Simulation summary

Ge2Si3 in P-1, neutral Cu interstitial, 30-atom cell, Ge-rich; AM05 (remark: doubtful: it includes the strain energy of another functional's geometry); formation energy 1.75 eV
hexagonal zirconium niobium boride (ZrNb3B8) in P6/mmm, hexagonal, neutral boron self-interstitial (B_i), 24-atom cell, chemical potentials of the pure elements; PET-MAD-S 1.6 (machine-learned potential); formation energy 5.17 eV
monoclinic indium gallium arsenide (In4Ga3As7) in Cm, monoclinic, neutral indium monovacancy (VIn) (site 2 of 4), 42-atom cell, chemical potentials of the pure elements; PBEsol; formation energy 2.88 eV
α-cristobalite SiO2 in P41212, neutral O vacancy, 24-atom cell, Si-rich; r²SCAN (remark: doubtful: it includes the strain energy of another functional's geometry); formation energy 1.05 eV
cuprite-type Ag2O in Pn-3m, cubic, neutral oxygen monovacancy (VO), in the oxygen-rich limit, using a cell of 48 atoms; MACE-MPA-0 (machine-learned potential); formation energy 1.11 eV
Nb4BCP2 in P-3m1, neutral C vacancy, 32-atom cell, from the pure elements; PBEsol; formation energy 2.04 eV
tetragonal indium lithium oxide (InLiO) in P4/mmm, tetragonal, neutral indium antisite on the lithium site (InLi), 24-atom cell, chemical potentials of the pure elements; MACE-MPA-0 (machine-learned potential); formation energy 1.44 eV
orthorhombic zirconium titanium hydride (ZrTiH2) in Pmmm, orthorhombic, neutral zirconium monovacancy (VZr), 32-atom cell, chemical potentials of the pure elements; PBEsol; formation energy 2.44 eV